Calculated properties

gas-phase ion-pair formation e⁻ + SiMe4 → SiMe3⁺ + CH3⁻ + e⁻ / r2SCAN-D4//ωB97X-D3(BJ) (remark: not checked against measurements) / thermochemical onset at 0 K: 10.05 eV
amorphous Si2N2O with 1.7 NH2, 3.4 OH and 3.4 NH per nm², recoil ejection of NH2 from the surface, surface-normal impulse toward the vacuum on all of NH2, linked to the slab by 1 N–Si bond, its N located 0.66 Å below the uppermost atom, 1.18 nm² cell at 0 K / r2SCAN molecular dynamics (remark: not checked against measurements; a learned potential made the glass) / residual outward E_trans of escaped NH2 (est., E_recoil = 5.7 eV): 0.02 eV / residual outward E_trans of escaped NH2 (est., E_recoil = 6.014 eV): 0.38 eV / residual outward E_trans of escaped NH2 (est., E_recoil = 7.265 eV): 1.67 eV
ion-pair production in the gas phase (e + RuO2F → RuO2⁺ + F⁻ + e) / ωB97M-V//ωB97X-D3(BJ) (remark: not checked against measurements) / thermochemical onset at 0 K: 10.60 eV
amorphous InGaZnO4, O atom (bonded to 2 In, 1 Ga and 1 Zn at 1.87 to 2.38 Å), defect-free quenched configuration #3 / LAK on r2SCAN geometries (remark: such values missed their lab check; a learned potential made the glass; the sign means little, as η is near 1) / ¹⁷O quadrupolar coupling constant C_Q: -3.58 MHz
Σ41 (910)[001] symmetric tilt grain boundary in fcc Al / r2SCAN (remark: may depend on the cell's size) / r_void,max (void center to nearest nucleus): 2.33 Å
Si(110) surface with all other surface sites capped by H, reaction SiH2Cl2(g) → SiHCl2* + H* (dissociative adsorption) at two bonded surface atoms (bare Ge and bare Ge), A = 1.25 nm² per surface cell / HSE06-D3(BJ)//r2SCAN+rVV10 with a ωB97M-V cluster correction (remark: not checked against measurements) / adsorption energy prior to reaction, negative for binding: -0.48 eV / E(product) − E(separated reactants): -1.96 eV
the reaction Al(CH3)F2* → AlF2* + CH3* on Al-terminated Al3Ti(110) / rev-vdW-DF2 / length of the breaking Al-C bond in the transition state: 2.62 Å / rigid-slab imaginary frequency at the first-order saddle point, given as a positive number: 37 cm⁻¹ / net atomic Bader charges summed over the adsorbate in the transition state: -1.30 e / zero-point vibrational energy correction to the forward reaction barrier: -0.01 eV
P21/c-ZrO2, on a (101) polar-phase template at +1% epitaxial strain, each phase in its own minimum-energy orientation / r2SCAN+rVV10 / average volume per cation: 34.21 Å3 / in-plane film stress, averaged over the two in-plane directions (tensile > 0): 0.9 GPa
dissociation of gaseous MoHF2⁺ into MoF2 and H⁺ / ωB97M-V//ωB97X-D3(BJ) (remark: not checked against measurements) / ΔE_diss(0 K): 7.13 eV
In/GaS monolayer with one upper-face S monovacancy (one In atom, no substrate), as-landed position, atom supplied from below / r2SCAN+rVV10 (remark: this method missed its lab check) / z coordinate relative to the sheet's mid-plane: -4.45 Å
clean ruthenium (0001) surface, inhibitor layer of isopropanol (bound by iPrOH → C3H7O* + ½ H2), A = 1.57 nm² per cell / optB88-vdW//r2SCAN+rVV10 (remark: r2SCAN+rVV10 missed its lab check on layers' densities and losses) / saturation coverage, until sites run out or further molecules gain over 0.8 eV less than the first: 3.8 molecules per nm²
otherwise Cl-covered Si(001)-2×1, reaction SnCl2(g) → SnCl2* (addition to dangling bonds; the Sn atom bridges the two sites) at the two atoms of one dimer (bare Si and bare Si), 2.36 nm² cell / r2SCAN+rVV10 (remark: this method missed its lab check on barriers; no saddle was found) / activation barrier (from the start of the path): 0.00 eV
BeO in P6_3mc, (0001) I1 intrinsic stacking fault, biaxially compressed by 2% in the plane / PBEsol on r2SCAN geometries (remark: not checked against measurements) / fault energy per unit area: 23.5 mJ/m²
gaseous tris(acetylacetonato)gallium (Ga(acac)3), Ga atom (bonded to 6 O), isolated molecule / r2SCAN+rVV10 / shortest Ga–O bond length: 1.95 Å / longest Ga–O bond length: 1.96 Å
gas-phase electron-impact dissociative ionization AlH3(OH2) + e⁻ → H2O⁺ + AlH3 + 2e⁻ / CCSD(T)//ωB97X-D3(BJ) (remark: not checked against measurements) / thermochemical onset at 0 K: 13.29 eV
C2H4 adsorbed on Si-terminated tetragonal WSi2(112) / rev-vdW-DF2 / shortest adsorbate-to-substrate C–Si bond distance: 1.91 Å / C–H bond length in the adsorbate: 1.10 Å / adsorbate C–C bond length: 1.54 Å
Si2H6(a) → 2 SiH3(a) step on a tetragonal MoSi2(112) slab with Si termination / RPBE//rev-vdW-DF2 (remark: not checked against measurements) / reaction energy for separately adsorbed reactants and products: -1.35 eV
substitutional fluorine impurity (F_O) in amorphous In-Ga-Zn-O of composition In:Ga:Zn = 1:1:4, O site whose first shell was Zn (1.87, 1.92, 1.93 Å) and In (2.24 Å), electron chemical potential at the CBM, atomic chemical potentials set by ½F2 and ½O2 / r2SCAN (remark: a learned potential made the glass; not checked against measurements; one site in one model) / defect formation energy, q = +1: -0.80 eV
wurtzite ZnO in P63mc, Bi on Zn's site, in its lowest form at each charge / DD-r2SCAN (remark: not checked against measurements) / (+2/+3) defect level above the top of the valence band: 0.37 eV / pressure coefficient of the (+3/+2) charge transition level with respect to the valence band edge: -33 meV/GPa / linear pressure coefficient of E_CBM − ε(+3/+2): 49 meV/GPa
Ti-precovered (17.6 atoms/nm²), Si-terminated C54-TiSi2(111) with adsorbed SiH3SiH2SiH2, in-plane cell area 1.36 nm² / rev-vdW-DF2 (remark: the program warned about an electronic state; an adsorbed state may be short-lived) / shortest adsorbate-to-substrate Si–Ti bond distance: 2.54 Å / shortest adsorbate-to-substrate H–Ti bond distance: 1.95 Å / longest Si-H bond length in the adsorbate: 1.63 Å / maximum Si-Si bond length within the adsorbate: 2.36 Å
Co(CO)3⁻ formation by electron attachment to gas-phase CoI(CO)3 with loss of a neutral iodine atom / B2GP-PLYP-D3(BJ)//ωB97X-D3(BJ) (remark: not checked against measurements; the double hybrid and the other functionals disagree; a ground state's spin is unsure) / thermochemical onset at 0 K: -2.29 eV
amorphous In-Ga-Zn oxide (In:Ga:Zn = 4:1:1), In atom (bonded to 6 O at 2.11 to 2.40 Å), defect-free, quenched sample 3 / LAK on r2SCAN geometries (remark: such values missed their lab check, which had only other elements; a learned potential made the glass) / ¹¹⁵In nuclear quadrupole coupling constant (C_Q): 80 MHz
fcc Cu Σ9 (221)[1-10] symmetrical tilt grain boundary with S impurity, solute on the Cu site 0.5 Å away from the interface plane, boundary area of 0.77 nm² per solute atom / r2SCAN (remark: this method missed its lab check) / ΔE_seg (bulk Cu substitutional reference, negative = exothermic segregation): -0.75 eV
BN in F-43m, interstitial P, charge +1, no free-carrier scattering / PBEsol (partly with r2SCAN force constants) + T-matrix and Boltzmann transport (remark: the same calculation in r2SCAN missed its lab check on dopants that give free carriers; the defect's scattering is probably a little low; rough, as it's largely extrapolated to long waves) / lattice thermal conductivity κL (300 K, 1e21 defects/cm³): 68.4 W/m-K